O2 adsorbed on Ir(211) precovered with 1.6 (EtCp) per nm², 1.82 nm² cell / RPBE//rev-vdW-DF2 (remark: the same calculation in rev-vdW-DF2 missed its lab check on clean surfaces; an adsorbed state may be short-lived; only a state on top of the layer, and a chemisorbed one may have been missed; it may split as it lands) / adsorption energy (negative values indicate binding): -0.02 eV
Mo(acac)3 adsorbed on Mo(110) precovered with 9.1 O per nm², 1.75 nm² cell, acac: acetylacetonate / rev-vdW-DF2 (remark: this method missed its lab check on clean surfaces) / adsorption energy (negative values indicate binding): -4.54 eV / weakening of adsorption relative to the clean surface (positive if weaker): 2.29 eV
I adatom on Ta-precovered, Si-terminated TaSi2(10-12) (17.7 Ta/nm²), supercell area of 1.53 nm² / RPBE//rev-vdW-DF2 (remark: the same calculation in rev-vdW-DF2 missed its lab check on clean surfaces; the surface itself rearranges; the layer has a lower arrangement that the search missed) / adsorption energy (negative values indicate binding): -3.77 eV
adsorbed WCl6 on the Si-terminated tetragonal-phase WSi2(112) slab with a preadsorbed CH3 coverage of 4.8 nm⁻², supercell area of 1.24 nm² / rev-vdW-DF2 (remark: this method missed its lab check on clean surfaces; includes a transfer of charge that depends on the cell, and is probably overstated) / adsorption energy (negative values indicate binding): -0.94 eV
SiH3(NMe2) adsorbed on Ge(111), with one Cl on each top Ge atom, molecularly adsorbed at 0.80 per nm² / r²SCAN+rVV10 (remark: not checked against measurements) / E_ads (negative for stable adsorption): -0.37 eV
InMe3 adsorbed on GaN(10-10), with one F on each top Ga and one H on each top N, coverage 1.01 per nm², intact / ωB97M-V//r²SCAN+rVV10 (remark: not checked against measurements; at best metastable, as a reacted form is lower in r2SCAN+rVV10) / E_ads (negative for stable adsorption): -0.93 eV
Ti(OMe)4 adsorbed on bare monoclinic ZrO2(-111), molecularly adsorbed at 0.75 per nm² / HSE06-D3//r²SCAN+rVV10 (remark: not checked against measurements; counts from the monomer, though the vapour can be largely dimers) / E_ads (negative for stable adsorption): -3.88 eV
Mo((CH3)3CN)2(N(CH3)2)2 adsorbed on Si-terminated tetragonal MoSi2(112) precovered with 4.8 H per nm², supercell area of 1.65 nm² / rev-vdW-DF2 (remark: this method missed its lab check on clean surfaces) / adsorption energy (negative values indicate binding): -2.85 eV / weakening of adsorption relative to the clean surface (positive if weaker): 0.23 eV